DFT results

According to r²SCAN+rVV10, a single W adatom on W(110) with a 3:1 W:Pd mixed surface layer (remark: not checked against measurements; the added element's arrangement is assumed) has a lowest hopping diffusion barrier of 1.441 eV and an exchange-mechanism migration barrier of the adatom at the surface of 0.982 eV.
At the RPBE level, a Rh adatom on Ru(101̄0) (remark: the same calculation in r2SCAN+rVV10 missed its lab check on barriers; the slab's magnetism may be an artefact) shows a lowest hopping diffusion barrier of 0.454 eV and a second-lowest directional hopping barrier for surface diffusion of 1.137 eV.
According to RPBE, a single Ru adatom on TiN(111), with a full layer of F in the places of the next N (remark: the same calculation in r2SCAN+rVV10 missed its lab check on barriers; an idealized termination) has a lowest hopping diffusion barrier of 1.118 eV.
According to RPBE, a single Ru adatom on Co(0001) with Mn in a quarter of its top layer (remark: not checked against measurements; the program warned about an electronic state; functionals disagree on its spin; the added element's arrangement is assumed) has a lowest hopping diffusion barrier of 0.699 eV.
At the RPBE level, a single Mo adatom on Cu(111) with Ag in a quarter of its top layer (remark: not checked against measurements; the added element's arrangement is assumed) shows a lowest hopping diffusion barrier of 0.341 eV.
According to RPBE, a single Ru adatom on one layer of pseudomorphic Nb on Mo(110) (remark: not checked against measurements; the added element's arrangement is assumed) has a lowest hopping diffusion barrier of 0.563 eV.
At the PBEsol level, one Ti adatom on pseudomorphic 2 ML Ti/Ta(110) (remark: not checked against measurements; the added element's arrangement is assumed) shows a lowest hopping diffusion barrier of 0.127 eV and a second-lowest directional hopping barrier for surface diffusion of 0.158 eV.
According to r²SCAN+rVV10, a W adatom on Ir(100) (remark: this method missed its lab check on barriers) has a lowest hopping diffusion barrier of 1.739 eV and an exchange-mechanism migration barrier of the adatom at the surface of 0.973 eV.